Calculated properties

formula; space group; system; theory; result
Ag₃Li; I4/mmm; -; DFT-r2SCAN; "shear modulus G 25 GPa; Young's modulus (Y) 67 GPa"
TmMgAu; P-62m; (11-21) surface; DFT-r2SCAN; H₂ adsorption energy ΔE_ads in the molecular state from r2SCAN -0.15 eV
C6H9AsO6; R3c; -; DFT-r2SCAN; "D_calc 1.76 g/cm^3; energy relative to the most stable decomposition products 139 meV per atom; cohesion energy 4.58 eV/atom"
SiO₂; C2/m; N interstitial; DFT-r2SCAN; "binding energy of a single interstitial N atom -4.70 eV; relaxation volume of one N interstitial -4.1 Å3; ΔM_tot of the cell on adding one N atom 3 μ_B"
AlNb₂B₆; P6/mmm; -; DFT-r2SCAN; "shear modulus G 162 GPa; Young's modulus (Y) 399 GPa"
ordered Mg₀.₂Hg₀.₈Se; I-4m2; -; DFT-HSE06; calculated direct gap E_g^dir 0.41 eV
Ga₂BaSiSe₆; P1; -; DFT-r2SCAN; bulk modulus B_0 30 GPa
Ir₃Se₈(3-1-21) surface; R-3; -; r2SCAN+rVV10; work function φ 5.29 eV
Pr₂PbSe₄(100) surface; I-42d; -; the study of adsorption in HSE06+D4 (starting from r2SCAN+rVV10's structures); "ΔE_O* (HSE06+D4) 1.11 eV; ΔE_S* (HSE06+D4) -0.25 eV; HSE06+D4 adsorption energy difference (O minus S) 1.366 eV"
NOF; P2₁2₁2₁; -; the Bethe-Salpeter equation (on r2SCAN's bands); "lowest singlet exciton binding energy from the Bethe–Salpeter equation 4.702 eV; splitting between the lowest singlet and the lowest bright exciton 2448 meV; offset above S_1 of the lowest singlet exciton that is not optically dark 0.000 meV; total oscillator strength f_tot of the first bright exciton 0.23 per nm³; oscillator strength of the first bright exciton along its strongest polarization direction 0.7 per nm³; singlet–triplet energy gap ΔE_ST 889.6 meV"
Sr2GaBr; P21/m; -; r2SCAN+rVV10; formation energy -1.18 eV/atom
Sc₂Se₂S; C2/m; Ni interstitial; the study of a defect (r2SCAN, against HSE06's band edges); "defect formation energy at mid-gap under the most favorable growth conditions 0.41 eV; formation energy of the interstitial with the Fermi level at midgap, referenced to the pure element 0.41 eV"
Sn₁₆Zn₁₅RuSb₃₂; P-4; -; DFT-PBEsol; "D_calc 5.76 g/cm^3; energy relative to the most stable decomposition products 40 meV per atom; N(E_F) 0.09 per eV per atom"
IrY₃O; Cmcm; -; r2SCAN+rVV10; volume per atom 20.1 Å3/atom
WCr; Cmmm; -; DFT-r2SCAN; bulk modulus B_0 218 GPa
W₇SbP₁₆O₅₆; P-1; -; r2SCAN+U; bulk modulus B_0 61 GPa